DFT results

BrF₂Rb (space group P6₃/mmc, No. 194), under +1.5% shear between [0001] and [1-100] | hybrid DFT (HSE06) | calculated E_g 4.6 eV